* SnReS4 (C2/m), at 6 GPa: optB86b-vdW density of electronic states g(E) within roughly 0.2 eV on either side of the Fermi level 0.573 states/eV per atom, maximum atom-resolved spin moment 0.000 μB